{"formula": "Ga2PdRu", "case": "(110) film, slab thickness of about 9 Å", "xc": "DFT (PBEsol)", "unit cell dimension a [angstrom]": 4.311, "b-axis length [angstrom]": 5.934, "average nearest-neighbor distance [angstrom]": 2.546, "thickness between the outermost atoms [angstrom]": 6.648}
{"formula": "V2Lu2SeO7", "sg": "P1", "case": "dopants on nearby sites", "xc": "DFT (r2SCAN)", "unit cell dimension a [angstrom]": 6.593, "b-axis length [angstrom]": 6.721, "c-axis length [angstrom]": 7.910, "d_min(Se–Se) [angstrom]": 2.329}
{"formula": "Ag5IrSc6", "sg": "Immm", "case": "Mg-for-Ag substitution (MgAg) (site 1 of 3), 1/10 substitution", "xc": "DFT (r2SCAN)", "unit cell dimension a [angstrom]": 4.768, "b-axis length [angstrom]": 6.843, "c-axis length [angstrom]": 14.32, "mean dopant–neighbour distance over the 14 closest atoms [angstrom]": 3.127, "change in average atomic volume [%]": 0.880}
{"formula": "Al6CuPt", "sg": "P4/mmm", "case": "In-for-Al substitution (InAl) (site 1 of 3), 1/24 substitution", "xc": "DFT (r2SCAN)", "unit cell dimension a [angstrom]": 3.976, "c-axis length [angstrom]": 7.689, "mean dopant–neighbour distance over the 12 closest atoms [angstrom]": 2.923, "change in average atomic volume [%]": 1.934}